Si–Si bond rupture in aqueous medium with F⁻ as the etching species (silicon represented by the cluster Si(SiH3)F2–SiH3), 1 M etchant, 2 more waters treated explicitly, associative channel / ωB97M-V/SMD//B3LYP-D4 (remark: this method missed its lab check) / relative free energy of the product complex (PC) at 25 °C, with the sum of the isolated reactants set to zero -145.2 kJ/mol
Sc-N bond-breaking step in wet etching of ScN (modeled by the Sc(OH)2(H2O)-NHSc(OH)2(H2O) cluster) by liquid water, microsolvated by 3 additional waters, hydrolysis in pure water / ωB97M-V/C-PCM//B3LYP-D4 (remark: this method missed its lab check; includes the metal's uptake of water; the metal may hold too few waters; forms with a further bridge, which can be much lower, were left out) / relative free energy of the product complex (PC) at 25 °C, with the sum of the isolated reactants set to zero -147.8 kJ/mol